[r²SCAN] tetragonal Al2PBi (space group I-42d, no. 122), uniaxial [001] strain of +3%: E_strained − E_unstrained = 4.823 meV/atom, σ_uniaxial (tensile > 0) = 2.087 GPa
[WC] tetragonal Al6P5As (space group P-4m2, no. 115), uniaxial [001] strain of +1.6%: E_strained − E_unstrained = 1.353 meV/atom, σ_uniaxial (tensile > 0) = 1.338 GPa
[SevenNet-0 (machine-learned potential)] rhombohedral ordered Ba0.8Sr0.2Te (space group R-3m, no. 166), +3.6% strain along the [0001] axis, no transverse cell relaxation: E_strained − E_unstrained = 6.415 meV/atom, σ_uniaxial (tensile > 0) = 1.344 GPa
[PBEsol] rhombohedral Sc5Al2N7 (space group R-3m, no. 166), biaxial ε∥ = +1%, (0001) plane: E_strained − E_unstrained = 3.347 meV/atom, mean in-plane normal stress in the tension-positive convention = 5.101 GPa
[PBEsol] InGaBP3 (space group P3m1), -1% biaxial strain in the (0001) plane: E_strained − E_unstrained = 2.247 meV/atom, mean in-plane normal stress in the tension-positive convention = -1.784 GPa
[r²SCAN] orthorhombic ordered In0.5Al0.5N (space group Pmc21, no. 26), biaxial ε∥ = -0.8%, (010) plane: E_strained − E_unstrained = 1.780 meV/atom, mean in-plane normal stress in the tension-positive convention = -2.603 GPa
[r²SCAN] half-Heusler TiPtGe (space group F-43m), +1.5% uniaxial strain along [110], other dimensions held: E_strained − E_unstrained = 3.265 meV/atom, σ_uniaxial (tensile > 0) = 3.933 GPa
[PBEsol] cubic TiS2 (space group Fd-3m), +6.75% shear strain between [110] and [001]: E_strained − E_unstrained = 10.57 meV/atom, shearing stress (τ) = 2.682 GPa
[optB88-vdW] tetragonal BeLiVO4 (space group I-4, no. 82), biaxial ε∥ = +2.25%, (100) plane: E_strained − E_unstrained = 3.465 meV/atom, mean in-plane normal stress in the tension-positive convention = 2.639 GPa
[PET-OMAD-S (machine-learned potential)] K2LiScI2Br4 (space group I4/m), +1.5% biaxial strain in the (110) plane, other dimensions held: E_strained − E_unstrained = 1.845 meV/atom, mean in-plane normal stress in the tension-positive convention = 0.609 GPa
[PET-MAD-S 1.6 (machine-learned potential)] epsilon-titanium monoxide, under biaxial strain of -2.4% in the (10-10) plane, other dimensions fixed: E_strained − E_unstrained = 20.87 meV/atom, mean in-plane normal stress in the tension-positive convention = -14.29 GPa
[MS0] rhombohedral GaAlB3N5 (space group R3m, no. 160), biaxial ε∥ = -0.75%, (0001) plane: E_strained − E_unstrained = 2.278 meV/atom, mean in-plane normal stress in the tension-positive convention = -5.038 GPa
[LDA] beta-silicon nitride, biaxial ε∥ = +1%, (0001) plane: E_strained − E_unstrained = 3.589 meV/atom, mean in-plane normal stress in the tension-positive convention = 5.555 GPa
[PBEsol] KIrS2 (space group R3m), -1.5% uniaxial strain along [0001]: E_strained − E_unstrained = 1.343 meV/atom, σ_uniaxial (tensile > 0) = -1.280 GPa
[PBEsol] monoclinic silver plumbite (Ag2PbO2) (space group C2/c, no. 15), biaxial ε∥ = +1.2%, (010) plane: E_strained − E_unstrained = 1.310 meV/atom, mean in-plane normal stress in the tension-positive convention = 1.024 GPa
[optB88-vdW] rock-salt lead selenide (space group Fm-3m, no. 225), [001], [110] shear strain component = +1.8%: E_strained − E_unstrained = 0.497 meV/atom, shearing stress (τ) = 0.301 GPa
[r²SCAN] monoclinic CaGe4O9 (space group C2, no. 5), biaxial ε∥ = -0.5%, (010) plane: E_strained − E_unstrained = 0.456 meV/atom, mean in-plane normal stress in the tension-positive convention = -1.209 GPa
[PET-OMat-S+D3(BJ) (machine-learned potential)] trigonal scandium oxysulfide (Sc2O2S) (space group P-3m1, no. 164), uniaxial [0001] strain of -1.5%: E_strained − E_unstrained = 1.696 meV/atom, σ_uniaxial (tensile > 0) = -2.682 GPa
[r2SCAN+D3(BJ)] trigonal Hf2ZrSnSe8 (space group P3m1, no. 156), [11-20], [0001] shear strain component = +1.2%: E_strained − E_unstrained = 0.114 meV/atom, shearing stress (τ) = 0.118 GPa
[r²SCAN] orthorhombic tin monosulfide (SnS) (space group Pnma, no. 62), uniaxial [001] strain of -1.2% (remark: doubtful: it relaxed to a cell whose proportions differ from the given one's by over 8%): E_strained − E_unstrained = 0.220 meV/atom, σ_uniaxial (tensile > 0) = -0.192 GPa
[PBEsol] monoclinic GaAlSSe2 (space group Cc, no. 9), biaxial ε∥ = -3%, (001) plane: E_strained − E_unstrained = 12.16 meV/atom, mean in-plane normal stress in the tension-positive convention = -3.037 GPa
[PET-OMat-S (machine-learned potential)] Ga2BP3 (space group P3m1), -2.25% biaxial strain in the (0001) plane, other dimensions held: E_strained − E_unstrained = 12.72 meV/atom, mean in-plane normal stress in the tension-positive convention = -5.389 GPa
[r2SCAN+D3(BJ)] GeAsSe (space group Pnna), -1.5% biaxial strain in the (001) plane: E_strained − E_unstrained = 3.757 meV/atom, mean in-plane normal stress in the tension-positive convention = -1.603 GPa
[PBEsol] monoclinic niobium diphosphide (NbP2) (space group C2/m, no. 12), biaxial ε∥ = -0.5%, (001) plane: E_strained − E_unstrained = 0.801 meV/atom, mean in-plane normal stress in the tension-positive convention = -1.629 GPa
[PET-MAD-S 1.6+D3(BJ) (machine-learned potential)] hexagonal YHBr2 (space group P63/mmc, no. 194), biaxial ε∥ = +1.2%, (0001) plane: E_strained − E_unstrained = 2.515 meV/atom, mean in-plane normal stress in the tension-positive convention = 1.493 GPa
[r²SCAN] monoclinic BaAgAuF6 (space group C2, no. 5), [001], [010] shear strain component = +2.25%: E_strained − E_unstrained = 0.031 meV/atom, shearing stress (τ) = 0.027 GPa
[MEAM (force field)] B19 TiPt (space group Pmma), +4.5% uniaxial strain along [001]: E_strained − E_unstrained = 21.39 meV/atom, σ_uniaxial (tensile > 0) = 9.774 GPa
[rSCAN] tetragonal GaAl2P2As (space group I-4m2, no. 119), uniaxial [110] strain of +3%: E_strained − E_unstrained = 5.604 meV/atom, σ_uniaxial (tensile > 0) = 2.936 GPa
[PBEsol] rhombohedral ordered ZnSe0.5Te0.5 (space group R3m, no. 160), biaxial ε∥ = +2%, (0001) plane: E_strained − E_unstrained = 5.777 meV/atom, mean in-plane normal stress in the tension-positive convention = 2.128 GPa
[r2SCAN+SOC] velikite (Cu2HgSnS4), uniaxial [110] strain of -1%: E_strained − E_unstrained = 0.494 meV/atom, σ_uniaxial (tensile > 0) = -0.742 GPa
[PBEsol] tetragonal Zr3GeO8 (space group I-42m, no. 121), biaxial ε∥ = +1%, (110) plane: E_strained − E_unstrained = 2.299 meV/atom, mean in-plane normal stress in the tension-positive convention = 3.333 GPa
[GFN1-xTB (tight binding)] c-boron nitride, biaxial ε∥ = +1.6%, (110) plane: E_strained − E_unstrained = 9.140 meV/atom, mean in-plane normal stress in the tension-positive convention = 15.13 GPa